Calculated properties

When MoTlOCl4 in C2 (+0.75% biaxial strain in the (100) plane) is calculated with hybrid DFT (HSE06), the magnetic moment is 0.1 μB per atom.
We ran DFT (PBEsol) on tetragonal K$_{3}$In$_{2}$Cl$_{5}$ in #139 and found that its lowest zone-center optical phonon frequency (negative if imaginary) is 17.29 cm-1, its one-third of the trace of the high-frequency dielectric tensor is 3.768 and its mean long-wavelength refractive index is 1.941.
When Ba3SiSe4O in R3m is calculated with DFT (LDA), the electron band mass is 0.66 m₀.
When KRuF6 in P312 is calculated with hybrid DFT (HSE06) (remark: without LO-TO splitting), the highest optical phonon frequency at Γ is 675 cm-1.